Simulation summary

formula	space group	theory	theoretical band gap [eV]
CuGaAl	F-43m	r2SCAN	0.00